DFT results

With r2SCAN, we obtain for the (100) BaCoAuP surface [P4/nmm] (7.6 Å thick film) a density of states within about 0.2 eV of the Fermi energy of 0.445 states/eV per atom and a highest spin moment of any atom of 0.001 μB.

With HSE06, we obtain for the (10-10) Ba3MnSb2O6 surface [P-3m1] (5.0 Å thick film) a density of states within about 0.2 eV of the Fermi energy of 0.244 states/eV per atom, an electron spin polarization in an energy window around EF of 99.96 % and a highest spin moment of any atom of 3.361 μB.

Calculations on the (10-10) Y3NiGa3Si2 surface [P-62m] (11.8 Å thick film) with r2SCAN yield a density of states within about 0.2 eV of the Fermi energy of 0.303 states/eV per atom.

With GAM, we obtain for the (100) surface of HfNbAg [P4/nmm] (8.5 Å film) a density of states within about 0.2 eV of the Fermi energy of 0.910 states/eV per atom.

Calculations on the (010) Ca2AlSi surface [Amm2] (15.5 Å thick film) with r²SCAN+D3(BJ)-ATM yield a density of states within about 0.2 eV of the Fermi energy of 0.399 states/eV per atom.

With PBEsol, we obtain for the (110) Hf5Zn surface [P4/mmm] (4.4 Å thick film) a density of states within about 0.2 eV of the Fermi energy of 1.263 states/eV per atom.

With optPBE-vdW, we obtain for a thin film exposing the (001) face of SrCuSn2 (ca. 9 Å thick) a density of states within about 0.2 eV of the Fermi energy of 0.490 states/eV per atom.

With LDA, we obtain for Rh2AgGa2 [P4/mbm] a density of states within about 0.2 eV of the Fermi energy of 0.381 states/eV per atom.

With PBEsol, we obtain for the (11-20) Mg8Ag6Sn surface [R-3] (8.0 Å thick film) (remark: doubtful) a density of states within about 0.2 eV of the Fermi energy of 0.356 states/eV per atom.

Calculations on the (111) PtGe2 surface [Fm-3m] (10.4 Å thick film) with r²SCAN+SOC yield a density of states within about 0.2 eV of the Fermi energy of 0.374 states/eV per atom.

With PBEsol, we obtain for the (110) surface of Ca3Y [P4/nmm] (8.0 Å film) a density of states within about 0.2 eV of the Fermi energy of 1.400 states/eV per atom.

With r²SCAN+rVV10, we obtain for the (001) YScIr surface [Pnma] (12.8 Å thick film) a density of states within about 0.2 eV of the Fermi energy of 0.881 states/eV per atom.